Simulation summary

compound & case & method & instantaneous restoring force experienced by W at time 158.46 fs [eV/Å] & instantaneous restoring force experienced by W at time 203.11 fs [eV/Å] & instantaneous restoring force experienced by W at time 252.23 fs [eV/Å] & instantaneous restoring force experienced by W at time 314.75 fs [eV/Å] & instantaneous restoring force experienced by W at time 377.26 fs [eV/Å] \\
\hline
clean W(110) surface after addition of 4.7 Cl/nm² & recoil ejection of W from the surface, kick along the outward normal to W, 10 W-W and 2 W-Cl bonds to the surface, 1.83 Å below the highest atom, 0.85 nm² cell at 0 K, one trajectory at 13.31 eV recoil & r2SCAN molecular dynamics & 1.18 & 0.77 & 0.45 & 0.14 & 0.08 \\